Simulation summary

compound & case & method & mean bond distance of the stretching bonds [Å] \\
\hline
Q³ α-cristobalite SiO2(101) surface (4.9 SiOH nm⁻²) & band of the O-H stretch of weakly hydrogen-bonded OH bonded to Si (2 modes per cell) at the reacting site before the step O-HfCl3* + H2O2 → O-HfCl2(OOH)* + HCl (earlier: HfCl4 binds at O-H and loses Cl as HCl), 1.6 nm² cell & DFT-PBEsol & 0.978 \\